Computed values

[PET-OMat-S (machine-learned potential)] V6PdSb [Pm-3], Ag substituting for Pd, 1 in 4: substitution energy = 1.52 eV
[DFT-HSE06] D022 VAl3 [I4/mmm], bismuth dopant on an aluminum site (site 1 of 2), 1 in 27: substitution energy = 3.48 eV
[N12] nickel aluminum oxide (NiAl₂O₄) [I4₁/amd], substitutional Sc on the Al site (Sc_Al), substituted fraction x = 1/8: substitution energy = -0.59 eV
[r2SCAN+D3(BJ)-ATM] Ti3WSi8 [C222], In substituting for Si (next to 9 Si, 4 Ti and 1 W), 1 in 16: substitution energy = 1.71 eV
[DFT-r2SCAN] indium gallium sulfide (InGaS₂) [I4/mcm], substitutional Cd on the Ga site (Cd_Ga), substituted fraction x = 1/8: substitution energy = 1.15 eV
[GAM] YHOS [P2₁/m], substitutional Zr on the Y site (Zr_Y), substituted fraction x = 1/8 (remark: doubtful: it includes the strain energy of another functional's geometry): substitution energy = 2.53 eV
[DFT-HSE06] CuAlTe2 [I-42d], Na substituting for Al, 1 in 8 (remark: doubtful: it includes the strain energy of another functional's geometry): substitution energy = 1.59 eV
[DFT-PBEsol] rhombohedral perovskite LaAlO₃, substitutional Hg on the Al site (Hg_Al), substituted fraction x = 1/14: substitution energy = 10.83 eV
[DFT-HSE06] palladium nickel germanide (Pd₃Ni₅Ge₄) [Pm], substitutional Zn on the Pd site (Zn_Pd) (site 1 of 3), substituted fraction x = 1/6: substitution energy = 0.75 eV
[DFT-r2SCAN] Cd₄Zn₄SSe₇ [Pm], substitutional Tl on the Cd site (Tl_Cd) (site 4 of 4), substituted fraction x = 1/8: substitution energy = 1.62 eV
[DFT-r2SCAN] stannite Cu₂CdGeSe₄, substitutional Ga on the Ge site (Ga_Ge), substituted fraction x = 1/4: substitution energy = -0.87 eV
[DFT-PBEsol] Heusler MnCo₂Si [Fm-3m], substitutional Ir on the Mn site (Ir_Mn), substituted fraction x = 1/8: substitution energy = 1.73 eV
[DFT-r2SCAN] Be₂SSe [P-4m2], substitutional Te on the S site (Te_S), substituted fraction x = 1/16: substitution energy = 1.97 eV
[DFT-HSE06] CdZnSiO₄ [Cm], substitutional Sb on the Zn site (Sb_Zn) (3-fold site), substituted fraction x = 1/4: substitution energy = 2.40 eV
[DFT-r2SCAN] Cu2WO4 [P-1], Be substituting for Cu (site 1 of 5), 1 in 8: substitution energy = -2.22 eV
[DFT-r2SCAN] CdHg₄Se₃Te₂ [C2], substitutional Cl on the Se site (Cl_Se) (site 1 of 3), substituted fraction x = 1/9: substitution energy = -0.10 eV
[r2SCAN+SOC] Ni₂AuSn₄ intermetallic [R-3m], substitutional Li on the Au site (Li_Au), substituted fraction x = 1/4 (remark: doubtful: it includes the strain energy of another functional's geometry): substitution energy = 0.08 eV
[BEEF-vdW] Y₃Pt₂Ni intermetallic [P2₁/m], substitutional Sr on the Y site (Sr_Y) (next to 1 Ni and 6 Pt), substituted fraction x = 1/12 (remark: doubtful: it includes the strain energy of another functional's geometry): substitution energy = 1.16 eV
[BEEF-vdW] Ba₇Al₁₀ intermetallic [R-3m], substitutional Zn on the Al site (Zn_Al) (site 2 of 3), substituted fraction x = 1/20 (remark: doubtful: it includes the strain energy of another functional's geometry): substitution energy = 0.11 eV
[DFT-r2SCAN] Mg₅Zn₃ intermetallic [P6₃/mcm], substitutional Au on the Mg site (Au_Mg) (8-fold site), substituted fraction x = 1/20: substitution energy = -0.94 eV
[DFT-HSE06] nickel gallium oxide (Ni₂GaO₄) [I4₁/amd], substitutional Zn on the Ga site (Zn_Ga), substituted fraction x = 1/4 (remark: doubtful: it includes the strain energy of another functional's geometry): substitution energy = 1.93 eV
[DFT-HSE06] Ta₃Ru₄Al intermetallic [P4/mmm], substitutional Si on the Al site (Si_Al), substituted fraction x = 1/4: substitution energy = 0.61 eV
[DFT-PBEsol] Nb₂AlC MAX phase [P6₃/mmc], substitutional Sb on the Nb site (Sb_Nb), substituted fraction x = 1/16: substitution energy = 4.70 eV
[DFT-HSE06] Hf3Ta2NbN6 [P3m1], O substituting for N (site 4 of 6), 1 in 24: substitution energy = -0.77 eV